DFT results

Ag4BaSb2(100) in P42/mnm, 8.5 Å thin film
functional: DFT (PBEsol)
surface energy γ: 0.6 J/m2

FeNiAu2 in P4mm
functional: HSE06 hybrid DFT
DOS near EF (about ±0.4 eV): 0.329 states/eV per atom
spin polarization ratio near the Fermi energy: -30.58 %
max. atomic spin moment ms: 3.467 Bohr magnetons

NPdTi2(11-20) in R-3m, 5.9 Å thin film
functional: HISS
DOS near EF (about ±0.2 eV): 0.499 states/eV per atom

In2GaSb3 in P21, neutral Sb-on-Ga antisite, 24-atom cell, from the pure elements
functional: r2SCAN+D3(BJ)
remark: doubtful: it includes the strain energy of another functional's geometry
ΔEf: 1.7 eV

Hf5TiN6 in R32, Zr substituting for Hf (site 1 of 2), 1 in 20
functional: r2SCAN meta-GGA
DOS near EF (about ±0.4 eV): 0.271 states/eV per atom

wurtzite ZnTe in P63mc, Hf substituting for Zn, 1 in 18
functional: DFT-LDA
remark: doubtful: the moment doesn't fit the electron count, so bands are partly filled on this k-mesh
total magnetic moment per cell: 1.504 Bohr magnetons
max. atomic spin moment ms: 0.678 Bohr magnetons

P2RuSc6 in P31m, neutral ruthenium antisite on the phosphorus site (Ru_P), 27 atoms/cell
functional: PBEsol+DMFT
largest lasting magnetic moment of any d shell in the paramagnetic regime: 0.062 Bohr magnetons
largest equal-time local magnetic moment of any d shell: 1.471 Bohr magnetons

CrNi6Sb in P4/mmm, neutral nickel monovacancy (V_Ni) (next to 4 Cr and 8 Ni), 32-atom host supercell, chemical potentials taken from the elemental phases
functional: r2SCAN meta-GGA
ΔEf: 2.0 eV